Compound; Symmetry; System; Functional; Remark; Result
4H-CSi; -; nearest-neighbor P_Si–O_i pair, 4H polytype, charge -1, Cs symmetry, atom: the defect's O, with 1 P and 3 Si as neighbours; r²SCAN; -; "largest wavenumber from the one-atom partial Hessian (rest of the lattice frozen) 655 1/cm; Einstein wavenumber along the intermediate principal axis (all other atoms fixed) 618 1/cm; Einstein wavenumber along the softest principal axis (all other atoms fixed) 610 1/cm"
romarchite (OSn); -; nearest-neighbor N_O–Vac_O pair, charge +1, C1 symmetry, atom: the defect's N, with 4 Sn as neighbours; r²SCAN; -; "largest wavenumber from the one-atom partial Hessian (rest of the lattice frozen) 553 1/cm; Einstein wavenumber along the intermediate principal axis (all other atoms fixed) 423 1/cm; Einstein wavenumber along the softest principal axis (all other atoms fixed) 417 1/cm"
α-quartz O2Si; -; point defect S_O, charge 0, C1 symmetry, atom: the defect's S, with 2 Si as neighbours; r²SCAN; -; "largest wavenumber from the one-atom partial Hessian (rest of the lattice frozen) 487 1/cm; Einstein wavenumber along the intermediate principal axis (all other atoms fixed) 377 1/cm; Einstein wavenumber along the softest principal axis (all other atoms fixed) 161 1/cm"
zinc blende AsGa; F-43m; nearest-neighbor Si_Ga–Vac_Ga pair, charge 0, Cs symmetry, atom: the defect's Si, with 4 As as neighbours; r²SCAN; the ground state's spin is unsure; "largest wavenumber from the one-atom partial Hessian (rest of the lattice frozen) 344 1/cm; Einstein wavenumber along the intermediate principal axis (all other atoms fixed) 331 1/cm; Einstein wavenumber along the softest principal axis (all other atoms fixed) 323 1/cm"
cubic O3Y2; -; nearest-neighbor F_O–Si_Y pair, charge +2, C1 symmetry, atom: the defect's Si, with 4 O as neighbours; r²SCAN; -; "largest wavenumber from the one-atom partial Hessian (rest of the lattice frozen) 601 1/cm; Einstein wavenumber along the intermediate principal axis (all other atoms fixed) 589 1/cm; Einstein wavenumber along the softest principal axis (all other atoms fixed) 555 1/cm"
diamond (C); -; nearest-neighbor S_C–S_C pair, charge +1, C2h symmetry, atom: the other of the defect's two S, with 3 C and 1 S as neighbours; RPBE at r²SCAN's lattice; -; largest wavenumber from the one-atom partial Hessian (rest of the lattice frozen) 792 1/cm
HfO4Zr; Pc; nearest-neighbor Si_Hf–O_i pair, polar orthorhombic phase, Hf and Zr in alternate (001) planes, charge +2, at a 4-fold site of O, C1 symmetry, atom: the defect's Si, with 4 O as neighbours; r²SCAN; -; "largest wavenumber from the one-atom partial Hessian (rest of the lattice frozen) 671 1/cm; Einstein wavenumber along the intermediate principal axis (all other atoms fixed) 600 1/cm; Einstein wavenumber along the softest principal axis (all other atoms fixed) 514 1/cm"
wurtzite OZn; -; nearest-neighbor Ag_Zn–Al_Zn pair, charge +1, C1 symmetry, atom: the defect's Al, with 4 O as neighbours; r²SCAN; -; "largest wavenumber from the one-atom partial Hessian (rest of the lattice frozen) 531 1/cm; Einstein wavenumber along the intermediate principal axis (all other atoms fixed) 499 1/cm; Einstein wavenumber along the softest principal axis (all other atoms fixed) 487 1/cm"
bixbyite O3Sc2; -; nearest-neighbor Al_Sc–F_O pair, charge +1, C1 symmetry, atom: the defect's Al, with 5 O and 1 F as neighbours; PBEsol at r²SCAN's lattice; -; largest wavenumber from the one-atom partial Hessian (rest of the lattice frozen) 401 1/cm
HfO2; Pca21; nearest-neighbor C_O–Sr_Hf pair, charge -2, at a 4-fold site of O, C1 symmetry, atom: the defect's C, with 1 O, 3 Hf and 1 Sr as neighbours; r²SCAN; -; "largest wavenumber from the one-atom partial Hessian (rest of the lattice frozen) 861 1/cm; Einstein wavenumber along the intermediate principal axis (all other atoms fixed) 571 1/cm; Einstein wavenumber along the softest principal axis (all other atoms fixed) 515 1/cm"
w-AlN; -; nearest-neighbor C_N–Y_Al pair, charge +3, C1 symmetry, atom: the defect's C, with 1 N, 2 Al and 1 Y as neighbours; r²SCAN; the structure may be metastable in r2SCAN; "largest wavenumber from the one-atom partial Hessian (rest of the lattice frozen) 879 1/cm; Einstein wavenumber along the intermediate principal axis (all other atoms fixed) 711 1/cm; Einstein wavenumber along the softest principal axis (all other atoms fixed) 457 1/cm"
α-GaN; -; nearest-neighbor Ca_Ga–F_N pair, charge +1, Cs symmetry, atom: the defect's F, with 3 Ga and 1 Ca as neighbours; r²SCAN; -; "largest wavenumber from the one-atom partial Hessian (rest of the lattice frozen) 363 1/cm; Einstein wavenumber along the intermediate principal axis (all other atoms fixed) 268 1/cm; Einstein wavenumber along the softest principal axis (all other atoms fixed) 231 1/cm"